- low-cristobalite SiO2(101) (single-silanol coverage: 4.9 nm⁻²), band of the O-H stretch of weakly hydrogen-bonded OH bonded to Si (one mode per cell) at the reacting site before the step O-H* + SiH3(NiPr2) → O-SiH3* + HNiPr2, 1.6 nm² cell: r2SCAN+rVV10 (remark: such values missed their lab check in r2SCAN+rVV10; rough for a hydrogen-bonded group) anharmonic wavenumber (Morse estimate) 3500 cm-1
- 4-atom Ir cluster on the bare α-MoO3(010) surface, lowest form found, unreacted with the surface: rev-vdW-DF2 (remark: the same calculation in r2SCAN+rVV10 missed its lab check; rests on an intact structure that is metastable against reacting with the surface) binding energy per atom against isolated adatoms (positive if bound) 0.58 eV, energy to detach one atom as an isolated adatom 0.88 eV, energy per atom relative to the bulk metal 2.59 eV, binding energy per atom against free atoms (positive if bound) 5.12 eV, energy to split into adsorbed clusters of 2 and 2 atoms 0.86 eV
- gaseous MoEtCl3, name: trichloro(ethyl)molybdenum: ωB97M-V//ωB97X-D3(BJ) Mo 4d share of the orbital emptied by vertical ionization 68 %, Cl 3p share of the orbital emptied by vertical ionization 26 %, root-mean-square radius of the orbital emptied by vertical ionization 1.6 Å
- Ga(tBu)3 adsorbed on hydroxylated α-Al2O3(0001), with 15.3 bridging OH per nm², coverage 0.73 per nm², intact: RPBE-D3//r2SCAN+rVV10 (remark: not checked against measurements) adsorption energy (negative if bound) -0.98 eV